| compound | system | theory | remark | stable charge state at the a-HfO2 VBM [e] | stable defect charge for the Fermi level at the bottom of the conduction band of amorphous HfO2 [e] |
|---|---|---|---|---|---|
| oxygen vacancy (V_O) close to the interface between amorphous HfO2 and amorphous Al2O3 | z = 0.1 Å into a-Al2O3 (z = 0 at interface 1), bonding neighbors: 1 Al, 2 Hf | hybrid DFT (HSE06) | one site in one model; shallow levels aren't counted; the defect moves or rebonds away from this site; a lower structure may be missing | 2 | -2 |